Calculated properties

tetragonal Fe3Ge3Na4O15 (space group P-4)
functional: r²SCAN+U
density: 3.04 g/cm³
energy above competing phases: 42 meV/atom